HfO₈Zr₃ (P4/mmm, tetragonal) (at 5 gigapascals) was studied in PBEsol, where its change in volume equals -1.836 %.

Within rVV10, Ge2SbAlTe5 (P3m1) (at 6 GPa) is found to have a change in volume of -10.50 %.

Within r2SCAN+rVV10, Ge2Si5C5 (P3m1) (at 2 GPa) is found to have a change in volume of -2.692 %.

GeO (germanium(II) oxide) (P4/nmm, tetragonal) (at 0.5 gigapascals) was studied in r2SCAN+rVV10, where its change in volume equals -1.054 %.

Al₂Mg₃O₆ (R3m, rhombohedral) (at 8 gigapascals) was studied in PBEsol, where its change in volume equals -4.414 %.

Within PBE, AgIn₂ (R3m, rhombohedral) (at 2 gigapascals) is found to have a change in volume of -4.129 %.

Hf₂O₈TiZr (R3m, rhombohedral) (at 6 gigapascals) was studied in r²SCAN, where its change in volume equals -2.136 %.

CaSnCl4 (P4/nmm) (at 4 GPa) was studied in rev-vdW-DF2, where its change in volume equals -12.21 %.

Within r²SCAN, Ag2I3 (R-3c) (at 1.5 GPa) is found to have a change in volume of -4.070 %.

Bi₂GaInO₆ (P6̄m2, hexagonal) (at 4.5 gigapascals) was studied in PBEsol, where its change in volume equals -2.821 %.

CdS₂Sn (P4mm, tetragonal) (at 0.5 gigapascals) was studied in rev-vdW-DF2, where its change in volume equals -2.166 %.

C₂N₃Nb₅ (R3̄m, rhombohedral) (at 8 gigapascals) was studied in PBEsol, where its change in volume equals -2.350 %.

S₄SnTi (P3̄m1, trigonal) (at 3 gigapascals) was studied in PBE+D3(BJ), where its change in volume equals -6.398 %.

GeSi5N8 (R-3m) (at 1.5 GPa) was studied in PBE, where its change in volume equals -0.529 %.

Within PBEsol, Al₂LuO₆Y (P3̄m1, trigonal) (at 10 gigapascals) is found to have a change in volume of -4.627 %.

MoS₄W (P6̄m2, hexagonal) (at 1 gigapascals) was studied in PBE+D3(BJ), where its change in volume equals -1.789 %.

CdPbSe₃Sn (I4mm, tetragonal) (at 2 gigapascals) was studied in PBEsol, where its change in volume equals -3.330 %.

gamma-TiH (P42/mmc) (at 10 GPa) was studied in LDA, where its change in volume equals -6.062 %.

Within PBEsol, InPPt₂Y (P4/nmm, tetragonal) (at 5 gigapascals) is found to have a change in volume of -3.425 %.

Within r²SCAN, Ti2BiAlO6 (P4/mmm) (at 5 GPa) is found to have a change in volume of -2.481 %.

Within PBEsol, ZrGeO₄ (zirconium orthogermanate) (P4̄m2, tetragonal) (at 6 gigapascals) is found to have a change in volume of -3.266 %.

CaGa₂ (P6₃/mmc, hexagonal) (at 0.5 gigapascals) was studied in PBE, where its change in volume equals -1.040 %.

Within PBEsol, PbSe₅Zn₄ (I4/mmm, tetragonal) (at 6 gigapascals) is found to have a change in volume of -7.101 %.

Hf₂N₅Ti₂V (I4/mmm, tetragonal) (at 8 gigapascals) was studied in PBEsol, where its change in volume equals -2.606 %.

Within PBEsol, Sc2MgO4 (R3m) (at 10 GPa) is found to have a change in volume of -5.886 %.

F₄FeLi (I4₁/amd, tetragonal) (at 2.5 gigapascals) was studied in PBE (remark: not the ground state), where its change in volume equals -4.607 %.

GaInPSb (P3m1, trigonal) (at 3 gigapascals) was studied in PBEsol, where its change in volume equals -4.538 %.

Al₂BrP (P6̄m2, hexagonal) (at 2 gigapascals) was studied in rev-vdW-DF2, where its change in volume equals -5.537 %.

Within r2SCAN+D3(BJ), Cu₂O₄SnZn (P4mm, tetragonal) (at 6 gigapascals) (remark: doubtful: the cell's symmetry or starting geometry may have kept it from a lower structure) is found to have a change in volume of -12.99 %.

Au₄SbSn (R3, rhombohedral) (at 6 gigapascals) was studied in r²SCAN, where its change in volume equals -5.373 %.

Within PBEsol, HfGeTiSiO8 (I-4m2) (at 5 GPa) is found to have a change in volume of -2.492 %.

In₂O₆PbZr (R32, rhombohedral) (at 4.5 gigapascals) was studied in r²SCAN, where its change in volume equals -3.102 %.